Computed values

Compound & Case & Theory & Remark & Transition-state energy relative to the gas-phase reactant [eV] \\
\hline
reaction Ir(EtCp)(chd)* → Ir(cyclo[C(CHCH3)CHCHCHCH])(chd)* + H* on Ir(111) precovered with 5.0 O per nm² & 1.61 nm² cell, chd: 1,3-cyclohexadiene & optB88-vdW//rev-vdW-DF2 & the same calculation in rev-vdW-DF2 missed its lab check on clean surfaces' barriers; any barrier to entering the layer is left out & -0.68 \\
reaction Mo(PhEt)2* → Mo(cyclo[C(CHCH3)CHCHCHCHCH])(PhEt)* + H* on Mo(110) precovered with 4.6 O per nm² & 1.75 nm² cell, PhEt: ethylbenzene & optB88-vdW//rev-vdW-DF2 & the same calculation in rev-vdW-DF2 missed its lab check on clean surfaces' barriers; any barrier to entering the layer is left out & -1.51 \\